DFT results

At the B3LYP-D4/C-PCM level, H3O⁺-mediated Si–N hydrolysis in the SiN_x cluster model Si(NH2)F2-N(SiH3)2 in aqueous acid (microsolvated by 3 extra waters, 1 mol/L etchant, associative route) (remark: this method missed its lab check; ωB97M-V's Si-N barriers are far below those from measured etch rates) shows a Gibbs energy rise at 25 °C (between the two points that set ωB97M-V's barrier) of 40.1 kJ/mol.
At the B3LYP-D4/C-PCM level, the aqueous cleavage of the Si-O bond of Si(OH)2F-OSi(OH)3 (a cluster model of SiO2) by OH⁻ (no further explicit waters, etchant at 1 mol/L, associative path) (remark: this method missed its lab check; with so few waters the separated reactants lie too high, so the etchant seems too reactive) shows a Gibbs energy rise at 25 °C (between the two points that set ωB97M-V's barrier) of 30.5 kJ/mol.
According to B3LYP-D4/C-PCM, the aqueous cleavage of the Ge-Si bond of Ge(SiH3)2F-SiH3 (a cluster model of SiGe) by F⁻ (3 further explicit waters, etchant at 1 mol/L, direct path with no adduct) (remark: this method missed its lab check; ωB97M-V's barriers for Ge and SiGe are far above those from measured etch rates) has a Gibbs energy rise at 25 °C (between the two points that set ωB97M-V's barrier) of 161.9 kJ/mol.
According to B3LYP-D4/C-PCM, the oxidation of the Ge–H bond in the Ge cluster model GeH(GeH3)2-H by H2O2 in aqueous solution (1 further explicit water, etchant at 1 mol/L, one-step oxidation) (remark: this method missed its lab check; B3LYP-D4 and ωB97M-V disagree, so the saddle may be misplaced; ωB97M-V's barriers for Ge and SiGe are far above those from measured etch rates) has a Gibbs energy rise at 25 °C (between the two points that set ωB97M-V's barrier) of 112.5 kJ/mol.
At the B3LYP-D4/C-PCM level, the aqueous reaction SiF3-NHSiH3 + H2F3⁻ (Si–N scission, SiN_x cluster model) (microsolvated by 3 extra waters, 1 mol/L etchant, associative route) (remark: this method missed its lab check; ωB97M-V's Si-N barriers are far below those from measured etch rates) shows a Gibbs energy rise at 25 °C (between the two points that set ωB97M-V's barrier) of 40.0 kJ/mol.
According to B3LYP-D4/C-PCM, the aqueous cleavage of the Zn-O bond of Zn(OH)(H2O)2-OGa(OH)2(H2O) (a cluster model of an oxide of In, Ga, Zn or Sn, such as IGZO or ITO) by acid hydrolysis with H3O⁺ (3 further explicit waters, etchant at 1 mol/L, hydrolysis) (remark: this method missed its lab check; the metal has fewer neighbors than in many solids, so may react far more easily than its film; the metal may hold too few waters; ωB97M-V's barriers on metals are below measured ones; forms with a further bridge, which can be much lower, were left out) has a Gibbs energy rise at 25 °C (between the two points that set ωB97M-V's barrier) of 15.0 kJ/mol.
At the B3LYP-D4/C-PCM level, the aqueous cleavage of the Si-O bond of Si(OH)2F-OSi(OH)3 (a cluster model of SiO2) by HF2⁻ (3 further explicit waters, etchant at 1 mol/L, associative path) (remark: this method missed its lab check) shows a Gibbs energy rise at 25 °C (between the two points that set ωB97M-V's barrier) of 35.2 kJ/mol.
According to B3LYP-D4/C-PCM, the aqueous-phase hydrolysis of the Si-C linkage by H3O⁺ in the SiF3-CH3 cluster representing a low-κ organosilicate dielectric (microsolvated by 6 extra waters, 1 mol/L etchant, associative route) (remark: this method missed its lab check; probably too high, as the hydronium must stay beside the bond) has a Gibbs energy rise at 25 °C (between the two points that set ωB97M-V's barrier) of 161.2 kJ/mol.
According to B3LYP-D4/C-PCM, SiO2 etching by aqueous OH⁻ plus N(CH3)4⁺ (cluster Si(OSiH3)F2-OSiH3, Si-O bond broken) (explicit solvation by 3 extra waters, 1 molar etchant in preassociated form, associative channel) (remark: this method missed its lab check) has a Gibbs energy rise at 25 °C (between the two points that set ωB97M-V's barrier) of 59.4 kJ/mol.
According to B3LYP-D4/C-PCM, hydrolysis of the Ti–O bond in the TiO2 cluster model Ti(OH)3-OTi(OH)3 by H2O in aqueous solution (+3 explicit H2O, pure H2O, hydrolysis) (remark: this method missed its lab check; the metal has fewer neighbors than in many solids, so may react far more easily than its film; the metal may hold too few waters; ωB97M-V's barriers on metals are below measured ones; forms with a further bridge, which can be much lower, were left out) has a Gibbs energy rise at 25 °C (between the two points that set ωB97M-V's barrier) of 37.6 kJ/mol.
According to B3LYP-D4/C-PCM, F⁻-induced Si–N bond scission in the SiCN model cluster Si(CH3)(OH)2-NHSiH3 in water (microsolvated by 3 extra waters, 1 mol/L etchant, associative route) (remark: this method missed its lab check; ωB97M-V's Si-N barriers are far below those from measured etch rates) has a Gibbs energy rise at 25 °C (between the two points that set ωB97M-V's barrier) of 91.5 kJ/mol.
At the B3LYP-D4/C-PCM level, the Si-O bond-breaking step in the wet etch of Si(CH3)3-OSiH3 (cluster model of an organosilicate low-k dielectric) by aqueous HF2⁻ with NH4⁺ (3 additional explicit water molecules, 1 M preassociated etchant, direct pathway without adduct formation) (remark: this method missed its lab check) shows a Gibbs energy rise at 25 °C (between the two points that set ωB97M-V's barrier) of 93.9 kJ/mol.
According to B3LYP-D4/C-PCM, the aqueous cleavage of the Si-H bond of Si(SiH3)F2-H (a cluster model of silicon) by HF (3 further explicit waters, etchant at 1 mol/L, associative path) (remark: this method missed its lab check) has a Gibbs energy rise at 25 °C (between the two points that set ωB97M-V's barrier) of 63.9 kJ/mol.
At the B3LYP-D4/C-PCM level, aqueous Si–Ge hydrolysis (cluster: SiH2(GeH3)-GeH3, model for: SiGe, reagent: H2O, assisting species: NH3) (adduct-free direct pathway, 1 M etchant, 3 added explicit waters) (remark: this method missed its lab check; ωB97M-V's barriers for Ge and SiGe are far above those from measured etch rates) shows a Gibbs energy rise at 25 °C (between the two points that set ωB97M-V's barrier) of 90.9 kJ/mol.
At the B3LYP-D4/C-PCM level, the aqueous cleavage of the Si-N bond of Si(NH2)2F-N(SiH3)2 (a cluster model of silicon nitride) by H3PO4 (3 further explicit waters, etchant at 1 mol/L, associative path) (remark: this method missed its lab check; probably overstates the barrier, as another protonated group would leave first; ωB97M-V's Si-N barriers are far below those from measured etch rates) shows a Gibbs energy rise at 25 °C (between the two points that set ωB97M-V's barrier) of 39.6 kJ/mol.
According to B3LYP-D4/C-PCM, the aqueous cleavage of the Si-Cl bond of Si(SiH3)3-Cl (a cluster model of silicon after a halogen's etch) by water (helped by NH4⁺) (adduct-free direct pathway, 1 M etchant, 3 added explicit waters) (remark: this method missed its lab check) has a Gibbs energy rise at 25 °C (between the two points that set ωB97M-V's barrier) of 54.3 kJ/mol.